Zr2FeHg (space group P4/mmm) by DFT-LDA => net spin moment 0.09 μ_B/atom
FeCuN (space group P4/nmm), at 8 GPa by DFT-LDA => net spin moment 0.73 μ_B/atom
Ti2VIr2CuGa2 (space group P-4m2) by MGGAC => net spin moment 0.26 μ_B/atom
YNiRh (space group P-6m2), on the lattice of YNiCu by GGA-PBEsol => net spin moment 0.00 μ_B/atom
beta-TiBr3, at 1 GPa by r²SCAN+rVV10 (remark: doubtful: the k-mesh, or the interpolation on it, may be too coarse) => net spin moment 0.04 μ_B/atom
CuO2 (space group Immm) by r2SCAN meta-GGA => net spin moment 0.33 μ_B/atom
CdNiC2O6 (space group R-3), +1% biaxial strain in the (0001) plane by r²SCAN+rVV10 => net spin moment 0.20 μ_B/atom
CsOsF6 (space group R-3m), on the lattice of FrOsF6 by HSE06 hybrid DFT => net spin moment 0.38 μ_B/atom
TiBiS2 (space group P-6m2), +3.6% shear strain between [11-20] and [0001] by SCAN => net spin moment 0.23 μ_B/atom
ScFePt2 (space group C2/m) by DFT-LDA => net spin moment 0.69 μ_B/atom
Fe2BiSbO8 (space group Immm), +1.6% uniaxial strain along [100] by DFT-LDA => net spin moment 0.00 μ_B/atom
magnesiocoulsonite (MgV2O4), +1.6% uniaxial strain along [001], other dimensions held by GGA-PBEsol (remark: not the ground state) => net spin moment 0.55 μ_B/atom
CuF3 (space group C2/m) by r²SCAN+SOC => net spin moment 0.50 μ_B/atom
SnVS4 (space group R3m) by HSE06+D3(BJ) => net spin moment 0.17 μ_B/atom
Fe4Ni5 (space group I4/mmm) by r2SCAN meta-GGA => net spin moment 1.72 μ_B/atom
TiNiCo4 (space group F-43m) by rev-vdW-DF2 => net spin moment 0.89 μ_B/atom
BaMn2Bi2 (space group I4/mmm) by r²SCAN+rVV10 => net spin moment 0.00 μ_B/atom
BaMn2As2O (space group P4/mmm) by GGA-PBEsol => net spin moment 1.06 μ_B/atom
CuNiO2 (space group C2/m) by r²SCAN+rVV10 (remark: doubtful) => net spin moment 0.25 μ_B/atom
InFeB2O6 (space group R-3), -2% uniaxial strain along [11-20] by HSE06 hybrid DFT (remark: not the ground state) => net spin moment 0.50 μ_B/atom
Fe5NiGa2 (space group I4/mmm) by r2SCAN meta-GGA => net spin moment 1.58 μ_B/atom
TiRuAl2 (space group Fm-3m) by PBEsol+SOC => net spin moment 0.11 μ_B/atom
Cs2VF4 (space group I4/mmm) by r²SCAN+D3(BJ) => net spin moment 0.00 μ_B/atom
Fe2Co (space group Fd-3m), on the lattice of Fe2Pd by optB86b-vdW => net spin moment 1.98 μ_B/atom